When Hf on Ga's site in zinc-blende GaSb (space group F-43m) (charge +1, no free-carrier scattering, 1e20 defects/cm³) is calculated with PBEsol (partly with r²SCAN force constants) + T-matrix and Boltzmann transport (remark: the same calculation in r2SCAN missed its lab check on dopants that give free carriers; the host's gap nearly or wholly closes in this functional), the lattice thermal conductivity κL at 300 K in the mass-only approximation for defect scattering is 18.3 W/(m·K).